Simulation summary

* V₂Zn₂BaO₈ (R3̄, no. 148): r2SCAN valence-band separation Ev1 − Ev2 0.45 eV
* SnCuBi₂Se₅ (Cmc2₁, no. 36): HSE06 computed band-gap energy (incl. SOC) 0.00 eV
* ordered NbSe₀.₅S₁.₅ (R3̄m, no. 166): r2SCAN+rVV10 average interband ε₂ between 800 and 2500 nm 12
* OsCdCa₂O₆ (R3, no. 146): r2SCAN magnetization 0.18 T, spin polarization at EF 100 %
* Sr₂GeSbAs (P2₁/m, no. 11): r2SCAN+rVV10 plasma frequency ωp 0.99 eV, vF,rms 3.01 ×10⁵ m/s, product of electrical resistivity ρ and carrier mean free path λ 165 ×10⁻¹⁶ Ω m², minimum plasma frequency 0.43 eV, largest principal plasma frequency 1.48 eV, product of bulk resistivity and mean free path (ρ0λ) along the optimal axis 80.6 ×10⁻¹⁶ Ω m²
* Y4Bi2AsSe (P2/m): r2SCAN+rVV10 elastic constant C44 61.8 GPa, elastic constant C55 61.0 GPa, elastic constant C66 45.3 GPa, elastic constant C15 -19.0 GPa, elastic constant C25 19.2 GPa, elastic constant C35 0.0 GPa
* InCuCoZr (F4̄3m, no. 216): r2SCAN Zr-4d N(EF) per eV per Zr atom 0.64, Co-3d N(EF) per eV per Co atom 0.44, Cu-3d N(EF) per eV per Cu atom 0.14, In-5s N(EF) per eV per In atom 0.009, In-5p N(EF) per eV per In atom 0.14
* Sn₅InSe₆ (C2/m, no. 12): r2SCAN+rVV10 volume per atom 26 A^3/atom
* Zn₈CuZr₃ (R3m, no. 160): r2SCAN magnetization 0.12 T, spin polarization at EF -10 %
* CaAu2Ga (P63/mmc): r2SCAN absorption cross section per unit volume of a small sphere in water from 400 to 700 nm 32 μm²/μm³, absorption cross section per unit volume of a small sphere in water from 700 to 1350 nm 3.4 μm²/μm³
* Cu₂NiY (R3m, no. 160): r2SCAN Y-4d N(EF) per eV per Y atom 0.67, Ni-3d N(EF) per eV per Ni atom 0.51, Cu-3d N(EF) per eV per Cu atom 0.12
* Sr2Mg2Cu (C2/c): r2SCAN electronic DOS at the Fermi energy 0.69 per eV per atom